{"compound": "ordered Hf₀.₅Zr₀.₅O₂", "space_group": "Pc, no. 7", "system": "complex of C substituting for O and Sc substituting for Hf, ordered alloy, lowest-energy configuration for each charge state", "method": "DFT-HSE06", "remark": "the pair may not be bound; its two charges lie on unlike sites or axes; not checked against measurements", "CTL (-1/-3) referenced to the valence band edge, cell volume changed hydrostatically by -1.5% [eV]": 3.529, "CTL (-1/-3) referenced to the valence band edge, cell volume changed hydrostatically by +1.5% [eV]": 3.447, "ε(-1/-3) − E_VBM at -2% biaxial (001) strain [eV]": 3.584, "ε(-1/-3) − E_VBM at +2% biaxial (001) strain [eV]": 3.430, "Fermi level above E_V at which the stable charge state changes between -1 and -3, at -1% strain under uniaxial stress along [100] [eV]": 3.513, "Fermi level above E_V at which the stable charge state changes between -1 and -3, at +1% strain under uniaxial stress along [100] [eV]": 3.458}
{"compound": "beta-gallia", "system": "complex of Li substituting for Ga and Ti substituting for Ga, ground-state configuration in each charge state", "method": "DFT-HSE06", "remark": "the supercell may bias an open shell's anisotropy; not checked against measurements", "CTL (+1/0) referenced to the valence band edge, cell volume changed hydrostatically by -1.5% [eV]": 0.989, "CTL (+1/0) referenced to the valence band edge, cell volume changed hydrostatically by +1.5% [eV]": 1.050, "ε(+1/0) − E_VBM at -2% biaxial (001) strain [eV]": 0.914, "ε(+1/0) − E_VBM at +2% biaxial (001) strain [eV]": 1.058, "Fermi level above E_V at which the stable charge state changes between +1 and 0, at -1% strain under uniaxial stress along [100] [eV]": 0.984, "Fermi level above E_V at which the stable charge state changes between +1 and 0, at +1% strain under uniaxial stress along [100] [eV]": 1.057}
{"compound": "4H-carborundum", "system": "complex of Ga substituting for Si and a native C interstitial, ground-state configuration in each charge state", "method": "DFT-HSE06", "remark": "its two charges lie on unlike sites or axes; not checked against measurements", "CTL (+1/0) referenced to the valence band edge, cell volume changed hydrostatically by -1.5% [eV]": 1.542, "CTL (+1/0) referenced to the valence band edge, cell volume changed hydrostatically by +1.5% [eV]": 1.543, "ε(+1/0) − E_VBM at -2% biaxial (001) strain [eV]": 1.810, "ε(+1/0) − E_VBM at +2% biaxial (001) strain [eV]": 1.164, "Fermi level above E_V at which the stable charge state changes between +1 and 0, for the lowest-energy defect orientation at -1% strain under uniaxial stress along [100] [eV]": 1.480, "Fermi level above E_V at which the stable charge state changes between +1 and 0, for the lowest-energy defect orientation at +1% strain under uniaxial stress along [100] [eV]": 1.328}